Simulation summary

Task: estimate the r2SCAN meta-GGA result for a neutral vacant Zr site in ZrV₄Ru₅ (space group P4/mmm, no. 123) (40-atom cell).
Answer: mean density of states in a window of roughly ±0.4 eV centred on E_F 1.142 states/eV per atom

Q: What does r2SCAN meta-GGA give for Ga at the Ge position in FeB-type ZrGe (1 in 16)?
A: The mean density of states in a window of roughly ±0.4 eV centred on E_F is 0.321 states/eV per atom.

Q: What does BLYP give for Ti₃MoSi₄ (space group Cmc2₁, no. 36)?
A: The mean density of states in a window of roughly ±0.4 eV centred on E_F is 0.612 states/eV per atom.

Task: estimate the HSE06 hybrid DFT result for a neutral vacant Pt site (site 5 of 5) in La₂Pt₈P (space group Cm, no. 8) (33-atom cell).
Answer: mean density of states in a window of roughly ±0.4 eV centred on E_F 0.364 states/eV per atom

Task: estimate the r2SCAN meta-GGA result for neutral H in an interstitial position in Hf₆Al₂N (space group Fm3̄m, no. 225) (36-atom cell).
Answer: mean density of states in a window of roughly ±0.4 eV centred on E_F 0.676 states/eV per atom

Task: estimate the DFT-LDA result for a neutral Ga-on-Sc antisite in MgScCu2Ga2 (space group P-3m1) (36-atom cell).
Answer: mean density of states in a window of roughly ±0.4 eV centred on E_F 0.378 states/eV per atom

Task: estimate the TM result for HfRhSn (space group P6̄2c, no. 190).
Answer: mean density of states in a window of roughly ±0.4 eV centred on E_F 0.368 states/eV per atom

Q: What does DFT-LDA give for a neutral vacant W site in Ti₂WSi₂ (space group P4/mbm, no. 127) (30-atom cell)?
A: The mean density of states in a window of roughly ±0.4 eV centred on E_F is 0.524 states/eV per atom.

Q: What does r2SCAN+D3(BJ) give for Ta2Si (space group I4/mcm)?
A: The mean density of states in a window of roughly ±0.4 eV centred on E_F is 0.538 states/eV per atom.

Q: What does r2SCAN+SOC give for Pb at the Ta position (next to 4 Mo and 4 W) in ordered TaW₀.₇₅Mo₀.₂₅ (space group Pmmm, no. 47) (1 in 16)?
A: The mean density of states in a window of roughly ±0.4 eV centred on E_F is 0.720 states/eV per atom.

Task: estimate the GGA-PBEsol result for La at the Nb position in Nb₃S₄ (space group P6₃/m, no. 176) (1 in 12).
Answer: mean density of states in a window of roughly ±0.4 eV centred on E_F 0.393 states/eV per atom

Task: estimate the GGA-PBEsol result for P at the Sb position (next to 5 In and 1 Sb) in In₃AsSb₂ (space group C2/m, no. 12) (1 in 8).
Answer: mean density of states in a window of roughly ±0.4 eV centred on E_F 0.355 states/eV per atom